Calculated properties

Formula, Symmetry, Functional, Result
Zr₃GeO₈, "P4̄3m, #215", PBEsol, shear modulus (Hill average) 96.44 GPa; Young's modulus (Hill average) 254.3 GPa; highest zone-centre vibration of the computed cell 727.5 cm⁻¹; Poisson's ratio (Hill average) 0.318; longitudinal speed of sound in a polycrystal 7.684 km/s; transverse speed of sound in a polycrystal 3.967 km/s
Au₂Nb, "Cmcm, #63", PET-MAD-S 1.6 (machine-learned potential), shear modulus (Hill average) 58.47 GPa; Young's modulus (Hill average) 156.4 GPa; Poisson's ratio (Hill average) 0.338; longitudinal speed of sound in a polycrystal 3.929 km/s; transverse speed of sound in a polycrystal 1.945 km/s; elastic Debye temperature 250.7 K
Hf2C, P-3m1, PET-OMat-S (machine-learned potential), shear modulus (Hill average) 49.01 GPa; Young's modulus (Hill average) 132.0 GPa; elastic constant C11 311.5 GPa; elastic constant C12 72.86 GPa; elastic constant C13 60.53 GPa; elastic constant C33 285.2 GPa
Ca3Mg2In2, Immm, SevenNet-0 (machine-learned potential), shear modulus (Hill average) 13.64 GPa; Young's modulus (Hill average) 35.85 GPa; Poisson's ratio (Hill average) 0.315; longitudinal speed of sound in a polycrystal 3.945 km/s; transverse speed of sound in a polycrystal 2.051 km/s; elastic Debye temperature 222.0 K
Ba₂SO, "P4̄m2, #115", AM05, shear modulus (Hill average) 4.25 GPa; Young's modulus (Hill average) 12.30 GPa; energy of mixing from BaO and BaS in the F-43m structure 53.62 meV/atom; Poisson's ratio (Hill average) 0.448; longitudinal speed of sound in a polycrystal 3.338 km/s; transverse speed of sound in a polycrystal 1.021 km/s
ordered MgAl₁.₅Ga₀.₅O₄, "R3̄m, #166", SG4, shear modulus (Hill average) 93.03 GPa; Young's modulus (Hill average) 239.6 GPa; highest zone-centre vibration of the computed cell 727.1 cm⁻¹; energy of mixing from MgAl2O4 and MgGa2O4 in the Fd-3m structure 5.416 meV/atom; Poisson's ratio (Hill average) 0.288; longitudinal speed of sound in a polycrystal 8.841 km/s
AlSc₂LaO₆, "R3, #146", SevenNet-l3i5+D3(BJ) (machine-learned potential), shear modulus (Hill average) 79.07 GPa; Young's modulus (Hill average) 204.7 GPa; elastic constant C11 310.1 GPa; elastic constant C12 131.8 GPa; elastic constant C13 97.97 GPa; elastic constant C33 238.8 GPa
Y₅LaPSb₅, "Cm, #8", PET-OMat-S (machine-learned potential), shear modulus (Hill average) 32.99 GPa; Young's modulus (Hill average) 83.45 GPa; highest zone-centre vibration of the computed cell 226.4 cm⁻¹; energy of mixing from La6PSb5 and Y6PSb5 in the C2/m structure 2.054 meV/atom; Poisson's ratio (Hill average) 0.265; longitudinal speed of sound in a polycrystal 4.233 km/s